First-principles data

Cd₃Hg₂S₃Se₂ (space group C2, #5), (1 0 0) surface, t_film = 18.8 Å by HSEsol (remark: doubtful: it includes the strain energy of another functional's geometry) -> surface energy γ 0.6 J/m^2